Computed values

Formula, System, Theory, Remark, "N 1s core-level binding energy (CLBE, from the surface's pre-adsorption vacuum level, aligned to one measured peak) [eV]", N 1s chemical shift referenced to the substrate's own N 1s line [eV]
amorphous Si₃N₄ bearing 4.3 NH₂ groups and 4.3 NH groups per square nanometer, "surface N atom (bonded to 3 Si, and to Hf of the adsorbate; 1.5 Å below the adsorbate-free surface's top heavy atom) beside intact adsorbed HfBr4, adsorbed at a surface density of 0.86 × 10¹⁴ per cm²", PBEsol ΔSCF on r²SCAN+rVV10 geometries, "its lab check passed, but had no case like this; one small patch, and a learned potential made the glass; the surface is metastable, as it has a lower form; at best metastable, as a reacted form is lower", 402.12, 0.96